Relaxed structures from a DFT study of interstitial Li at the As core of the perfect 60° dislocation in GaAs (F-43m)

They can include metastable forms and reference structures, such as a clean host or a free molecule. Learned potentials proposed many of the starting structures, and made any amorphous part.

The defect in the dipole's cell (As288Ga288Li, charge +2), relaxed in r2SCAN:
577
Lattice="18.9511 -19.7375 -0.8986 22.6495 19.7375 0.508 0 0 16.0337" pbc="T T T"
As 24.823 -0.432 -0.224
As 23.016 -3.705 0.013
Ga 18.338 -2.874 -0.002
Ga 25.324 -2.869 0.017
Ga 23.184 -6.17 0.141
As 16.094 -3.741 0.085
As 11.143 -0.72 0.098
As 20.644 -16.857 0.209
Ga 23.021 -16.019 0.206
As 23.189 -13.554 0.236
As 25.608 -10.272 0.232
Ga 20.93 -9.45 0.221
As 20.875 -6.988 0.161
As 27.959 -6.919 0.208
Ga 16.267 -6.187 0.222
As 30.338 -3.435 0.191
Ga 11.639 -3.13 0.239
Ga 16.122 -16.038 0.265
As 16.277 -13.583 0.326
Ga 25.552 -12.762 0.253
Ga 18.58 -12.739 0.264
As 18.625 -10.282 0.265
Ga 27.954 -9.437 0.273
Ga 30.301 -5.991 0.274
Ga 14.07 -9.487 0.384
As 14.012 -7.06 0.383
As 11.785 -10.292 0.508
Ga 32.877 -2.74 0.495
Ga 9.464 -6.388 0.607
As 7.153 -7.058 0.718
As 9.458 -4.002 0.722
As 40.428 -0.435 0.663
As 33.503 -0.319 0.739
Ga 35.912 0.442 0.693
As 36.46 2.866 0.837
Ga 5.169 -2.853 0.875
Ga 1.197 0.445 1.046
Ga 32.14 3.967 1.007
Ga 34.445 7.039 0.958
As 5.716 -0.435 1.077
Ga 8.142 0.35 1.089
As 8.823 2.753 1.141
As 29.904 3.108 1.147
As 32.132 6.355 1.061
Ga 27.562 7.072 1.241
Ga 29.811 10.271 1.16
Ga 11.353 3.46 1.278
As 11.317 6.006 1.26
Ga 13.655 6.931 1.332
As 13.658 9.449 1.279
As 27.519 9.492 1.256
Ga 25.33 13.589 1.338
Ga 25.449 3.742 1.417
As 18.406 6.154 1.413
As 25.313 6.187 1.355
Ga 20.713 6.984 1.407
As 20.669 9.445 1.378
Ga 16.004 10.274 1.351
Ga 22.973 10.282 1.351
As 23.028 12.74 1.379
As 16.064 12.762 1.355
Ga 18.424 13.558 1.396
As 25.505 16.044 1.42
As 16.252 2.842 1.474
As 23.212 2.861 1.51
Ga 18.561 3.69 1.499
As 18.622 16.023 1.458
Ga 20.995 16.865 1.464
As 14.388 -0.511 1.59
Ga 16.662 0.395 1.677
Ga 23.623 0.422 1.737
As 21.363 -0.438 1.754
As 28.274 -0.359 1.777
As 19.518 -3.712 2.022
Ga 21.798 -2.879 1.986
As 26.605 -3.656 2.065
Ga 14.92 -2.92 2.067
Ga 28.951 -2.771 2.123
Ga 30.27 0.901 2.068
Ga 19.534 -16.02 2.22
Ga 22.039 -12.73 2.24
As 22.094 -10.265 2.228
Ga 24.425 -9.45 2.225
As 17.421 -7.009 2.223
As 24.39 -6.974 2.161
Ga 19.702 -6.168 2.157
Ga 26.718 -6.136 2.188
As 17.2 -16.883 2.257
As 19.71 -13.561 2.261
Ga 15.182 -12.734 2.343
As 29.119 -10.314 2.297
Ga 17.486 -9.459 2.273
As 31.477 -6.885 2.31
Li 11.765 -1.444 2.277
As 15.202 -10.298 2.372
Ga 12.848 -6.292 2.4
As 12.722 -3.856 2.356
Ga 10.636 -9.533 2.535
Ga 33.854 -6.122 2.455
As 34.015 -3.637 2.506
As 10.595 -7.131 2.593
Ga 36.451 -2.863 2.568
Ga 6.078 -6.207 2.749
As 36.971 -0.431 2.686
Ga 39.351 0.42 2.675
As 6.174 -3.771 2.849
Ga 8.478 -3.089 2.789
Ga 32.572 0.727 2.786
Ga 35.462 3.787 2.859
As 35.541 6.21 2.943
As 2.272 -0.411 3.045
As 33.172 3.083 2.981
As 9.075 -0.716 3.116
Ga 4.646 0.445 3.074
As 5.202 2.87 3.107
Ga 7.648 3.629 3.142
Ga 30.996 7.111 3.088
As 30.961 9.512 3.144
Ga 28.764 3.902 3.168
As 7.759 6.117 3.164
As 28.717 6.309 3.229
Ga 10.137 6.897 3.24
As 12.678 2.759 3.346
As 24.114 9.459 3.348
Ga 12.488 10.323 3.262
Ga 26.395 10.307 3.277
As 26.429 12.745 3.325
As 26.6 2.913 3.428
Ga 15.012 3.666 3.441
As 14.885 6.141 3.363
As 21.884 6.162 3.416
Ga 17.215 6.978 3.404
Ga 24.164 7.009 3.363
As 17.183 9.452 3.365
Ga 19.512 10.268 3.381
As 19.573 12.734 3.398
Ga 21.901 13.567 3.392
Ga 24.431 16.893 3.438
As 19.769 2.862 3.528
Ga 22.045 3.706 3.498
As 22.099 16.026 3.459
Ga 13.231 0.35 3.584
As 17.891 -0.439 3.724
Ga 20.159 0.416 3.714
Ga 27.046 0.497 3.729
As 24.823 -0.432 3.783
As 23.016 -3.706 4.02
Ga 18.336 -2.875 4.002
Ga 25.324 -2.869 4.024
Ga 23.184 -6.17 4.149
As 16.093 -3.747 4.084
As 20.644 -16.857 4.217
Ga 23.022 -16.019 4.214
As 23.189 -13.554 4.244
As 25.608 -10.271 4.24
Ga 20.93 -9.45 4.229
As 20.875 -6.988 4.169
As 27.959 -6.918 4.216
Ga 16.269 -6.193 4.224
As 30.338 -3.435 4.199
Ga 16.122 -16.037 4.273
As 16.278 -13.583 4.333
Ga 25.552 -12.76 4.262
Ga 18.58 -12.739 4.272
As 18.625 -10.282 4.272
Ga 27.954 -9.436 4.282
Ga 30.301 -5.991 4.282
Ga 14.068 -9.483 4.385
As 14.01 -7.055 4.386
As 11.785 -10.291 4.517
Ga 11.642 -3.062 4.486
Ga 32.877 -2.74 4.503
As 11.172 -0.631 4.505
Ga 9.469 -6.379 4.632
As 7.158 -7.052 4.733
As 40.428 -0.435 4.67
As 33.503 -0.319 4.747
Ga 35.912 0.443 4.7
As 9.457 -3.993 4.762
As 36.46 2.866 4.845
Ga 5.176 -2.853 4.879
Ga 32.14 3.967 5.016
Ga 34.445 7.04 4.967
As 5.711 -0.434 5.078
Ga 8.126 0.348 5.095
Ga 1.196 0.445 5.054
As 32.132 6.356 5.07
As 8.821 2.755 5.153
As 29.904 3.109 5.155
Ga 27.563 7.074 5.25
Ga 29.813 10.277 5.171
Ga 11.352 3.483 5.307
As 11.313 6.021 5.271
Ga 13.654 6.934 5.345
As 13.658 9.452 5.288
As 27.522 9.495 5.266
Ga 25.333 13.592 5.346
Ga 25.45 3.743 5.425
As 18.41 6.161 5.422
As 25.314 6.188 5.364
Ga 20.717 6.988 5.415
As 20.672 9.449 5.386
Ga 16.004 10.276 5.36
Ga 22.976 10.284 5.359
As 23.03 12.742 5.387
As 16.064 12.763 5.364
Ga 18.424 13.559 5.405
As 25.509 16.045 5.424
As 16.264 2.851 5.486
As 23.213 2.862 5.518
Ga 18.569 3.699 5.51
As 18.622 16.023 5.466
Ga 20.995 16.865 5.472
As 14.475 -0.52 5.623
Ga 16.709 0.411 5.696
Ga 23.622 0.422 5.743
As 21.361 -0.436 5.76
As 28.275 -0.358 5.785
As 19.517 -3.712 6.027
Ga 21.797 -2.878 5.992
As 26.606 -3.655 6.072
Ga 14.951 -2.931 6.08
Ga 28.952 -2.771 6.131
Ga 30.271 0.901 6.076
Ga 19.534 -16.02 6.227
Ga 22.04 -12.73 6.248
As 22.094 -10.265 6.236
Ga 24.425 -9.45 6.233
As 17.421 -7.009 6.23
As 24.39 -6.974 6.169
Ga 19.701 -6.169 6.163
Ga 26.718 -6.135 6.196
As 17.2 -16.885 6.264
As 19.711 -13.561 6.269
Ga 15.182 -12.731 6.348
As 29.117 -10.31 6.307
Ga 17.485 -9.459 6.28
As 31.476 -6.884 6.318
As 15.201 -10.294 6.376
Ga 12.875 -6.289 6.418
As 12.779 -3.872 6.428
Ga 10.639 -9.528 6.545
Ga 33.854 -6.121 6.463
As 34.015 -3.637 6.514
As 10.614 -7.128 6.605
Ga 36.45 -2.863 6.576
As 36.97 -0.432 6.694
Ga 39.35 0.419 6.682
Ga 6.07 -6.209 6.761
Ga 8.448 -3.091 6.81
Ga 32.573 0.727 6.795
As 6.152 -3.777 6.864
Ga 35.463 3.787 6.867
As 33.173 3.083 6.99
As 35.541 6.21 6.951
As 9.039 -0.725 7.114
As 2.272 -0.411 7.051
Ga 4.647 0.444 7.082
As 5.201 2.87 7.115
Ga 30.997 7.113 7.097
Ga 7.646 3.631 7.152
Ga 28.764 3.904 7.176
As 7.758 6.119 7.173
As 28.718 6.311 7.237
As 30.965 9.515 7.153
As 12.67 2.721 7.338
Ga 10.135 6.903 7.253
Ga 12.488 10.324 7.271
Ga 26.393 10.305 7.286
As 26.423 12.742 7.335
As 26.6 2.914 7.436
Ga 14.995 3.65 7.446
As 14.881 6.131 7.371
As 21.885 6.163 7.425
Ga 17.21 6.973 7.412
Ga 24.164 7.009 7.372
As 17.181 9.449 7.373
As 24.113 9.458 7.356
Ga 19.51 10.267 7.39
As 19.573 12.733 7.406
Ga 21.901 13.567 7.4
Ga 24.434 16.893 7.443
Ga 13.148 0.259 7.489
As 19.772 2.863 7.538
Ga 22.048 3.708 7.508
As 22.1 16.026 7.465
As 17.91 -0.438 7.742
Ga 20.172 0.418 7.729
Ga 27.046 0.497 7.736
As 24.824 -0.431 7.79
As 23.017 -3.705 8.026
Ga 18.348 -2.875 8.014
Ga 25.325 -2.868 8.032
As 16.11 -3.749 8.104
As 20.643 -16.857 8.225
Ga 23.02 -16.019 8.223
As 25.607 -10.27 8.249
Ga 20.93 -9.45 8.237
As 20.876 -6.988 8.176
As 27.958 -6.917 8.226
Ga 16.274 -6.194 8.236
Ga 23.184 -6.169 8.156
As 30.338 -3.434 8.208
Ga 16.122 -16.039 8.279
As 16.279 -13.585 8.338
As 23.188 -13.554 8.253
Ga 25.551 -12.76 8.271
Ga 18.581 -12.74 8.279
As 18.626 -10.283 8.279
Ga 27.952 -9.434 8.292
Ga 30.301 -5.99 8.292
Ga 14.074 -9.491 8.398
As 14.021 -7.068 8.402
Ga 11.64 -3.018 8.428
As 11.13 -0.647 8.412
As 11.787 -10.292 8.526
Ga 32.877 -2.74 8.511
Ga 9.472 -6.375 8.635
As 7.16 -7.052 8.74
As 40.427 -0.434 8.678
Ga 35.913 0.442 8.709
As 9.471 -3.992 8.76
As 33.504 -0.319 8.755
Ga 5.162 -2.853 8.892
As 36.461 2.866 8.853
Ga 32.14 3.967 9.024
Ga 34.445 7.039 8.975
As 5.701 -0.436 9.089
Ga 8.117 0.345 9.087
Ga 1.195 0.445 9.06
As 32.132 6.355 9.078
As 8.818 2.751 9.158
As 29.904 3.108 9.163
Ga 29.814 10.277 9.179
Ga 11.352 3.465 9.297
As 11.314 6.011 9.275
Ga 27.564 7.074 9.258
As 13.657 9.449 9.296
As 27.522 9.495 9.274
Ga 25.451 3.744 9.434
As 18.407 6.157 9.429
As 25.315 6.189 9.373
Ga 13.651 6.931 9.35
Ga 20.714 6.986 9.423
As 20.669 9.447 9.394
Ga 16.002 10.275 9.368
Ga 22.973 10.283 9.368
As 23.026 12.74 9.396
As 16.064 12.762 9.372
Ga 18.423 13.558 9.413
Ga 25.328 13.59 9.355
As 25.499 16.043 9.435
As 16.257 2.842 9.49
As 23.215 2.862 9.527
Ga 18.562 3.693 9.516
As 18.621 16.023 9.473
Ga 20.994 16.865 9.478
As 14.452 -0.534 9.583
Ga 16.683 0.398 9.694
As 21.372 -0.437 9.772
As 28.272 -0.358 9.794
Ga 23.629 0.423 9.754
As 19.528 -3.713 10.038
Ga 21.805 -2.878 10.002
As 26.604 -3.655 10.082
Ga 14.936 -2.924 10.085
Ga 28.95 -2.771 10.14
Ga 30.269 0.9 10.085
Ga 19.534 -16.02 10.237
As 22.093 -10.264 10.245
Ga 24.424 -9.45 10.243
As 17.427 -7.012 10.239
As 24.389 -6.973 10.178
Ga 19.706 -6.17 10.172
Ga 26.717 -6.135 10.205
As 17.199 -16.883 10.274
As 19.709 -13.561 10.279
Ga 22.039 -12.73 10.257
As 29.118 -10.314 10.315
Ga 17.489 -9.461 10.289
As 31.476 -6.885 10.327
Ga 15.185 -12.742 10.356
As 15.209 -10.309 10.381
Ga 12.871 -6.276 10.416
As 12.755 -3.861 10.395
Ga 33.854 -6.122 10.472
As 34.016 -3.637 10.523
Ga 10.64 -9.528 10.552
As 10.614 -7.129 10.609
Ga 36.451 -2.863 10.585
As 36.972 -0.431 10.703
Ga 39.352 0.42 10.692
Ga 6.069 -6.21 10.766
Ga 8.452 -3.094 10.801
Ga 32.572 0.727 10.802
As 6.154 -3.778 10.867
Ga 35.463 3.786 10.875
As 33.172 3.082 10.998
As 35.542 6.207 10.959
As 9.044 -0.728 11.097
As 2.265 -0.412 11.06
Ga 4.637 0.443 11.088
As 5.199 2.868 11.123
Ga 30.997 7.112 11.105
Ga 7.645 3.628 11.155
Ga 28.764 3.903 11.185
As 7.757 6.117 11.181
As 28.718 6.31 11.245
As 30.965 9.513 11.161
As 12.669 2.713 11.335
Ga 10.136 6.898 11.256
Ga 12.487 10.323 11.279
Ga 26.392 10.305 11.293
As 26.423 12.741 11.342
As 26.6 2.913 11.445
Ga 14.991 3.645 11.449
As 14.879 6.128 11.377
As 21.884 6.162 11.433
Ga 17.208 6.971 11.419
Ga 24.163 7.008 11.38
As 17.179 9.447 11.381
As 24.112 9.457 11.364
Ga 19.508 10.266 11.398
As 19.57 12.731 11.415
Ga 21.897 13.565 11.408
Ga 13.139 0.247 11.454
As 19.77 2.861 11.545
Ga 22.045 3.707 11.515
As 22.093 16.025 11.474
Ga 24.424 16.892 11.452
As 17.91 -0.441 11.737
Ga 20.171 0.416 11.734
Ga 27.046 0.497 11.748
As 24.823 -0.431 11.803
As 23.017 -3.705 12.039
Ga 18.348 -2.876 12.017
Ga 25.325 -2.868 12.043
As 16.111 -3.752 12.1
As 20.643 -16.857 12.235
Ga 23.021 -16.02 12.231
Ga 20.929 -9.449 12.247
As 20.875 -6.987 12.188
As 27.958 -6.919 12.234
Ga 16.275 -6.196 12.242
Ga 23.184 -6.169 12.167
As 30.337 -3.435 12.216
Ga 16.122 -16.038 12.291
As 23.188 -13.554 12.262
Ga 25.552 -12.761 12.278
Ga 18.58 -12.739 12.29
As 18.625 -10.281 12.292
As 25.607 -10.271 12.257
Ga 27.953 -9.437 12.299
Ga 30.301 -5.991 12.3
As 16.277 -13.583 12.352
Ga 14.077 -9.506 12.396
As 14.027 -7.088 12.386
Ga 11.639 -3.019 12.401
As 11.128 -0.646 12.404
As 11.787 -10.296 12.532
Ga 32.877 -2.74 12.52
Ga 9.47 -6.376 12.637
As 7.158 -7.054 12.746
As 40.428 -0.435 12.689
Ga 35.913 0.442 12.718
As 9.47 -3.992 12.759
As 33.503 -0.319 12.763
Ga 5.158 -2.856 12.891
As 36.461 2.866 12.862
Ga 32.14 3.966 13.032
Ga 34.445 7.036 12.983
As 5.697 -0.439 13.093
Ga 8.113 0.339 13.062
Ga 1.197 0.445 13.073
As 32.131 6.353 13.086
As 8.816 2.744 13.163
As 29.904 3.107 13.172
Ga 29.812 10.275 13.186
Ga 11.348 3.462 13.29
As 11.314 6.008 13.281
Ga 27.563 7.073 13.266
As 13.657 9.448 13.304
As 27.52 9.493 13.282
Ga 25.449 3.742 13.442
As 18.407 6.156 13.437
As 25.313 6.187 13.381
Ga 13.652 6.929 13.356
Ga 20.713 6.985 13.431
As 20.668 9.446 13.402
Ga 16.002 10.273 13.376
Ga 22.972 10.281 13.375
As 23.024 12.739 13.403
As 16.064 12.761 13.381
Ga 18.423 13.558 13.422
Ga 25.326 13.588 13.361
As 25.495 16.042 13.44
As 16.257 2.84 13.494
As 23.212 2.861 13.536
Ga 18.56 3.692 13.523
As 18.622 16.023 13.484
Ga 20.995 16.865 13.49
As 14.466 -0.536 13.566
Ga 16.692 0.395 13.689
As 21.359 -0.437 13.784
As 28.274 -0.359 13.803
Ga 23.62 0.422 13.765
As 19.518 -3.711 14.049
Ga 21.798 -2.878 14.013
As 26.605 -3.656 14.091
Ga 14.956 -2.919 14.084
Ga 28.951 -2.771 14.149
Ga 30.27 0.9 14.095
Ga 19.534 -16.02 14.246
As 24.39 -6.974 14.187
Ga 19.701 -6.167 14.184
Ga 26.718 -6.136 14.213
As 17.2 -16.884 14.283
As 19.71 -13.561 14.287
Ga 22.039 -12.73 14.266
As 22.094 -10.264 14.254
As 29.119 -10.317 14.323
Ga 17.484 -9.457 14.3
Ga 24.424 -9.45 14.251
As 17.42 -7.007 14.252
As 31.476 -6.886 14.335
As 12.796 -3.921 14.323
Ga 15.183 -12.733 14.369
As 15.201 -10.297 14.398
Ga 12.883 -6.327 14.402
Ga 33.854 -6.122 14.48
As 34.015 -3.637 14.531
Ga 10.637 -9.534 14.558
As 10.611 -7.134 14.612
Ga 36.45 -2.863 14.593
As 36.971 -0.431 14.711
Ga 39.351 0.42 14.701
Ga 6.061 -6.221 14.771
Ga 8.426 -3.128 14.794
Ga 32.572 0.727 14.811
As 6.13 -3.789 14.873
Ga 35.463 3.787 14.885
As 33.172 3.083 15.006
As 35.541 6.209 14.968
As 8.954 -0.745 15.108
As 2.274 -0.412 15.072
Ga 4.651 0.443 15.101
As 5.202 2.868 15.132
Ga 30.996 7.109 15.112
Ga 7.646 3.625 15.159
Ga 28.764 3.901 15.193
As 7.759 6.115 15.189
As 30.962 9.51 15.168
As 12.669 2.734 15.343
As 28.717 6.308 15.254
Ga 10.137 6.893 15.264
Ga 12.488 10.322 15.287
Ga 26.389 10.3 15.301
As 26.416 12.736 15.35
Ga 13.192 0.3 15.43
As 14.881 6.131 15.385
As 21.882 6.16 15.441
Ga 17.211 6.972 15.428
Ga 24.161 7.005 15.388
As 17.181 9.447 15.39
As 24.109 9.454 15.372
Ga 19.51 10.266 15.407
As 19.572 12.732 15.424
Ga 21.9 13.566 15.418
As 26.599 2.912 15.453
Ga 15 3.651 15.456
Ga 22.043 3.704 15.524
As 22.099 16.025 15.485
Ga 24.432 16.892 15.463
As 19.766 2.861 15.553
Ga 20.155 0.415 15.749
As 17.886 -0.441 15.754
Ga 27.045 0.496 15.755
